First-principles data

Crystal; Symmetry; Method; a-axis refractive index at 589 nm; Real part of the refractive index for E ∥ b at 589 nm; Refractive index at 589 nm for light polarized along c
Na4Ra3Sb4; Immm; r2SCAN+rVV10 shifted to the HSE06 gap; 3.26; 3.68; 3.42